Simulation summary

1. surface reaction CH3C(CH2)O_ads → CH3C(CH)O_ads + H_ads on single-crystal Ru(0001): harmonic transition-state theory on r2SCAN+rVV10//rev-vdW-DF2 (remark: the same calculation in rev-vdW-DF2 missed its lab check on barriers) log10 of the forward rate constant in s⁻¹ (200 °C) 11.2, log10 of the forward rate constant in s⁻¹ (300 °C) 11.6, log10 of the forward rate constant in s⁻¹ (400 °C) 11.9, log10 of the backward rate constant in s⁻¹ (300 °C, per site at unit coverages) 7.0
2. reaction Rh(cod)(Cp)* + O* → Rh(cyclo[CH2CH2CHCHCH2CHCHCH])(Cp)* + OH* on Rh(111) precovered with 7.6 O per nm², 1.57 nm² cell, cod: 1,5-cyclooctadiene: harmonic transition-state theory on RPBE//rev-vdW-DF2 (remark: the layer rearranges into a higher form than its reference, and a lower one may exist; the search may have missed a lower arrangement of the layer; may be too fast, as any rise to the separated fragments isn't counted) log10 of the forward rate constant in s⁻¹ (200 °C, per site at unit coverages) 8.4, log10 of the forward rate constant in s⁻¹ (300 °C, per site at unit coverages) 9.3, log10 of the forward rate constant in s⁻¹ (400 °C, per site at unit coverages) 10.0
3. the reaction SiHF* → SiH* + F* on Mo(111): harmonic transition-state theory on rev-vdW-DF2 (remark: this method missed its lab check on barriers) log10 of the forward rate constant in s⁻¹ (200 °C) 10.9, log10 of the forward rate constant in s⁻¹ (300 °C) 11.3, log10 of the forward rate constant in s⁻¹ (400 °C) 11.5, log10 of the backward rate constant in s⁻¹ (300 °C, per site at unit coverages) 7.7
4. the reaction CH2CH2I* → C2H4* + I* on Ir(111): harmonic transition-state theory on optB88-vdW//rev-vdW-DF2 (remark: the same calculation in rev-vdW-DF2 missed its lab check on barriers) log10 of the forward rate constant in s⁻¹ (200 °C) 12.7, log10 of the forward rate constant in s⁻¹ (300 °C) 12.8, log10 of the forward rate constant in s⁻¹ (400 °C) 12.9, log10 of the backward rate constant in s⁻¹ (300 °C, per site at unit coverages) 0.6